We ran PBE on SiO2 in I4/mmm and found that its cell length a is 9.058 Å, its cell length c is 5.303 Å, its density ρ is 1.835 g/cc, its ⟨dNN⟩ is 1.625 Å and its minimum Si–neighbor distance d_min is 1.623 Å. As measured, SiO2 (phase not stated) has a density of 2.65 g/cm³ (crystalline). When ordered AlSe₀.₅S₀.₅ in P-6m2 is calculated with PBE+D3(BJ), the lowest optical phonon frequency at Γ (imaginary shown as negative) is 25.34 cm-1, the ε∞ (isotropic average) is 6.418, the n_avg (long-wavelength limit, mean over directions) is 2.533 and the extraordinary minus ordinary refractive index is -0.320. We ran PBE+D3(BJ) on Mo2SSe2Te in P3m1 (-0.75% biaxial strain in the (0001) plane) and found that its CBM effective mass is 0.53 m_e. When As₂Se₃ in C2/m is calculated with r²SCAN+D3(BJ), the lowest optical phonon frequency at Γ (imaginary shown as negative) is 44.84 cm-1. We ran PBE on Co₈NbTi₃ in P-4m2 (+1% uniaxial strain along [110]) and found that its calculated E_gap is 0.0 eV. We ran HSE06@PBE on GaInSeTe in P3m1 (+5.4% shear strain between [11-20] and [1-100]) and found that its calculated E_gap is 0.8 eV. We ran PBE on wurtzite BP (+2% biaxial strain in the (0001) plane, other dimensions held) and found that its lowest optical phonon frequency at Γ (imaginary shown as negative) is 213.8 cm-1 and its ε∞ (isotropic average) is 9.093. When unstrained BP (zinc-blende, F-43m) is measured, the electronic permittivity is 8.2. We ran r²SCAN on a sheet of HfReS2Se2 (on the lattice of MoReS2Se2) (remark: doubtful) and found that its E_vac − EF is 5.8 eV.